DFT results

According to DFT-PBE, MgGeO3 (space group C2/m, No. 12) has an elastic Debye temperature θD of 583.8 K. At the DFT-PBE level, Li7Ge2 (space group Cmmm, No. 65) (keeping the Li7Sn2 lattice) shows an elastic Debye temperature θD of 341.9 K. According to DFT-PBEsol, RuFe (space group Pm-3m, No. 221) has an elastic Debye temperature θD of 454.0 K. According to DFT-PBE, AlCu2Ti (space group P4/mmm, No. 123) has an elastic Debye temperature θD of 396.8 K. According to DFT-PBE, ordered Sn0.5Si0.5O2 (space group Cmmm, No. 65) (keeping the SnGeO4 lattice) has an elastic Debye temperature θD of 613.5 K. At the DFT-PBE level, hcp Ag (space group P63/mmc, No. 194) shows an elastic Debye temperature θD of 213.7 K. In experiments on Ag (phase not stated), the Debye temperature is 215 K (35 to 873 K, calorimetric, heat capacity Debye fit). According to WC, MnCoLi6N4 (space group I222, No. 23) (remark: doubtful) has an elastic Debye temperature θD of 747.2 K. According to DFT-PBEsol, rock-salt MgTe has an elastic Debye temperature θD of 290.6 K. At the MACE-MPA-0 (machine-learned potential) level, GeSi11 (space group Cm, No. 8) shows an elastic Debye temperature θD of 544.2 K. According to PET-OMAD-S (machine-learned potential), ordered Sn0.125Si0.875C (space group Pm, No. 6) has an elastic Debye temperature θD of 922.3 K. At the MACE-MPA-0 (machine-learned potential) level, gamma-Y2Si2O7 (space group P21/c, No. 14) shows an elastic Debye temperature θD of 549.0 K. According to DFT-PBEsol, Ga3PAs2 (space group P3m1, No. 156) has an elastic Debye temperature θD of 361.3 K. At the MACE-MPA-0 (machine-learned potential) level, cubic perovskite HfBaS3 shows an elastic Debye temperature θD of 295.6 K. At the optB88-vdW level, GeHfN2 (space group R-3m) shows an elastic Debye temperature θD of 471.0 K. At the DFT-PBEsol level, MgGeAs2 (space group I-42d, No. 122) (keeping the MgSiAs2 lattice) shows an elastic Debye temperature θD of 265.9 K. According to GFN1-xTB (tight binding), In2Ga3N5 (space group C2) has an elastic Debye temperature θD of 368.0 K. At the DFT-r2SCAN level, Nb2O5 (space group Pmmn) shows an elastic Debye temperature θD of 488.8 K. At the DFT-PBEsol level, AuInSb2 (space group P-4m2, No. 115) shows an elastic Debye temperature θD of 99.61 K. According to DFT-PBEsol, MnAl3 (space group Pm-3m, No. 221) has an elastic Debye temperature θD of 568.7 K. At the DFT-r2SCAN level, γ-Ni shows an elastic Debye temperature θD of 512.0 K. As measured, it has a Debye temperature of 375 K (fcc). According to DFT-PBEsol, SrCaCd4As4 (space group C2/m) has an elastic Debye temperature θD of 259.6 K. At the PBE+D3 level, Al2Ga3N2Sb3 (space group Imm2, No. 44) shows an elastic Debye temperature θD of 322.2 K. According to SevenNet-l3i5+D3(BJ) (machine-learned potential), ordered Hf0.5Zr0.5O2 (space group P21/c, No. 14) has an elastic Debye temperature θD of 503.0 K. At the DFT-PBEsol level, GeHfO4 (space group P-421m) shows an elastic Debye temperature θD of 568.7 K. According to SevenNet-l3i5 (machine-learned potential), GeSn2N4 (space group P21/m, No. 11) has an elastic Debye temperature θD of 361.4 K. According to DFT-PBEsol, ordered Si0.5Sn0.5 (space group P3m1, No. 156) has an elastic Debye temperature θD of 319.8 K. At the DFT-PBE level, InYN2 (space group I41/amd, No. 141) shows an elastic Debye temperature θD of 497.0 K. At the GFN1-xTB (tight binding) level, Si5CGe4 (space group Imm2, No. 44) shows an elastic Debye temperature θD of 421.0 K. According to DFT-r2SCAN, Sc3AlN4 (space group Pmmm) has an elastic Debye temperature θD of 937.4 K. According to DFT-r2SCAN, ordered YSc0.5In0.5N2 (space group P2/m, No. 10) has an elastic Debye temperature θD of 596.9 K. According to DFT-PBEsol, MgSiTa2O8 (space group P2, No. 3) has an elastic Debye temperature θD of 551.1 K. At the MACE-MPA-0+D3(BJ) (machine-learned potential) level, ordered Ga0.2Al0.8As (space group Imm2, No. 44) shows an elastic Debye temperature θD of 349.0 K.